Calculated properties

According to DD-RSH-CAM, Sn$_3$SiO$_8$ [No. 121] (at the lattice parameters of Zr$_3$SiO$_8$) has a calculated band gap of 3.90 eV.
At the HSE06 hybrid DFT level, InMn [No. 123] shows a bulk modulus of 60 GPa.
According to GGA-PBEsol, Co$_2$Sc$_4$Li [No. 166] has a lowest optical phonon at the zone centre (negative if imaginary) of 118.5 cm⁻¹.
At the GGA-PBEsol level, ZrHf$_3$N$_2$Te$_2$ [No. 156] shows an elastic constant C33 of 279.7 GPa, an elastic constant C44 of 94.77 GPa, a Poisson's ratio (Hill average) of 0.268, a longitudinal speed of sound in a polycrystal of 4.889 km/s, a transverse speed of sound in a polycrystal of 2.752 km/s and an elastic Debye temperature of 356.1 K.
According to GGA-PBEsol, spinel Cr$_2$CuTe$_4$ (parallel spins) has a calculated band gap of 0.00 eV.
According to r2SCAN meta-GGA, CuRu$_9$Fe$_2$ [No. 123] (+1.5% biaxial strain in (001), no Poisson relaxation) (remark: doubtful) has a density of states within about 0.4 eV of the Fermi level of 1.004 states/eV per atom, a spin polarisation near the Fermi level of -7.04 %, a largest spin moment on one atom of 2.799 μB, an energy relative to the unstrained cell of 8.593 meV/atom and a mean in-plane stress, positive in tension of 7.294 GPa.
At the r2SCAN meta-GGA level, Ta5Pd2 [I4/mmm] (+1.2% uniaxial strain along [100]) shows a density of states within about 0.2 eV of the Fermi level of 0.802 states/eV per atom, an energy relative to the unstrained cell of 1.396 meV/atom and a uniaxial stress, positive in tension of 1.913 GPa.
Experiment gives MnF3 (monoclinic, C2/c) an ordered moment of 4 μB (for Mn, neutron diffraction). According to WC, MnF3 [Pm-3m] (spins ferromagnetic) has a density of states within about 0.4 eV of the Fermi level of 0.143 states/eV per atom, a spin polarisation near the Fermi level of 99.88 % and a largest spin moment on one atom of 3.453 μB.
According to r2SCAN+rVV10, Pt$_3$SnS$_8$ [No. 12] (biaxial ε$_∥$ = -2.4%, (100) plane) has an energy relative to the unstrained cell of 15.07 meV/atom and a mean in-plane stress, positive in tension of -5.054 GPa.
According to GGA-PBEsol, Rb$_2$GeBr$_3$Cl$_2$I [No. 8] has a formation energy of -1.26 eV/atom.
At the HSE06 hybrid DFT level, CaMg2CdSe4 [Fmmm] (on the lattice of CaMg2MnSe4) shows a calculated band gap of 2.07 eV.
At the r2SCAN meta-GGA level, SnInAg$_6$ [No. 187] (remark: doubtful: two programs disagree under PBEsol) shows a refractive index at 193 nm of 0.952.
At the r2SCAN meta-GGA level, SnHgCu$_2$Se$_2$S$_2$ [No. 42] (biaxial ε$_∥$ = -0.8%, (001) plane) shows a longest distance from Cu to its first shell of neighbours of 2.430 Å and a strain normal to the (001) plane of 1.058 %.
At the SCAN+rVV10 level, CdBAsO$_5$ [No. 152] (remark: doubtful: it includes the strain energy of another functional's geometry) shows a formation energy of -1.81 eV/atom.
According to mBEEF, Mg5Ni6Al [Immm] (on the lattice of Mg5Pt6Al) has a density of states within about 0.4 eV of the Fermi level of 0.460 states/eV per atom.
At the GGA-PBEsol level, HMnOI [No. 36] shows a formation energy of -0.86 eV/atom.
At the GGA-PBEsol level, InLuSr$_2$Te$_4$ [No. 74] (C2/m ordering, 46% unlike pairs) shows an energy relative to the P2/m order with 46% unlike pairs of 4.543 meV/atom.
According to HSE06@PBE, PbZn5Se6 [P3m1] (on the lattice of PbZn5S6) has a calculated band gap of 0.97 eV.
At the r2SCAN meta-GGA level, RbBaHgBi [F-43m] shows a volume of 39.1 Å³/atom.
According to r2SCAN meta-GGA, NiCoSi$_2$ [No. 26] (biaxial ε$_∥$ = +0.5%, (001) plane) has a longest distance from Si to its first shell of neighbours of 2.592 Å and a strain normal to the (001) plane of -0.403 %.
According to PET-OMat-S (machine-learned potential), AlRuNb$_4$C$_2$ [No. 187] has an elastic constant C44 of 82.01 GPa, a Poisson's ratio (Hill average) of 0.290, a longitudinal speed of sound in a polycrystal of 6.547 km/s, a transverse speed of sound in a polycrystal of 3.561 km/s and an elastic Debye temperature of 485.3 K.
At the HSE06 hybrid DFT level, elpasolite YbNaCs$_2$Cl$_6$ (biaxial ε$_∥$ = -1.2%, (001) plane) (remark: 4f levels left out) shows a calculated smallest direct gap of 6.838 eV, an energy relative to the unstrained cell of 1.402 meV/atom and a mean in-plane stress, positive in tension of -0.550 GPa.
At the HSE12+SOC level, Pt$_2$Ta$_3$ZrGe$_4$ [No. 8] shows a calculated band gap of 0.00 eV.
At the DFT-LDA level, C$_{20}$H$_8$S$_2$ [No. 14] (remark: doubtful) shows a hole mass (harmonic mean over directions) of 2.742 m_e.